Simulation summary

Compound & System & Theory & Remark & EA [eV] \\
\hline
MoSSe & sheet & PBE & doubtful & 4.45 \\
HgZnBr4 & sheet & LDA & - & 4.78 \\
PtSnSe4 & free-standing 2D crystal & PBE0@PBE & - & 4.18 \\
ordered W0.5Mo0.5O3 & free-standing 2D crystal & PBE & doubtful & 8.55 \\
Bi3SbTe6 & free-standing 2D crystal, -1.2% biaxial strain in its plane & PBEsol & - & 4.21 \\
ordered As2Se1.5S1.5 & free-standing 2D crystal, +2% uniaxial strain along a shortest lattice vector, other dimensions held & HSE06 & doubtful & 3.36 \\
CdSnSSe & free-standing 2D crystal, -0.8% biaxial strain in its plane & HSE06 & doubtful & 3.34 \\
CrMoO6 & sheet, +1% biaxial strain in its plane & LDA+U & doubtful & 7.75 \\
As2S3 & free-standing 2D crystal & PBE+D3(BJ) & - & 4.37 \\
GeS2 & sheet & SCAN & - & 4.11 \\
ordered InSe0.5S0.5 & free-standing 2D crystal & PBE0@PBE & doubtful & 3.74 \\
PbO & free-standing 2D crystal, -2.4% uniaxial strain in its plane, at right angles to a shortest lattice vector & PBE & - & 2.04 \\
InSbSeTe2 & free-standing 2D crystal, on the lattice of BiSbSeTe2 & PBE & - & 4.96 \\
GeSb2Te4 & sheet, +0.75% biaxial strain in its plane & PBE & doubtful & 4.36 \\
SnTiS4 & free-standing 2D crystal & r2SCAN & - & 6.37 \\
ZrS2 & free-standing 2D crystal, +0.75% uniaxial strain along a shortest lattice vector & LDA & - & 5.52 \\